Computed values

When Si₅C₃Ge₂ (R3m, No. 160) (at 1.5 GPa) is calculated with GFN1-xTB (tight binding), the volume is 16 Å³ per atom.
We ran PET-OMat-S (machine-learned potential) on AlInSb₂ (P3m1, No. 156) and found that its volume is 33 Å³ per atom.